Calculated properties

compound; case; theory; remark; O-N bond length [Å]; highest local vibrational mode frequency of the defect (harmonic, frozen host) [cm⁻¹]; Bader charge of that O [e]; Bader charge of that N [e]
N on O's site in amorphous InGaZnO4 (cooled at 270 K/ps); charge +1, as N bonded to an O, with O bonded to In at 2.20 Å, In at 2.55 Å, and N bonded to Ga at 1.92 Å, Zn at 2.05 Å, In at 2.11 Å; r2SCAN; a learned potential made the glass; 1.542; 731; -0.89; -0.92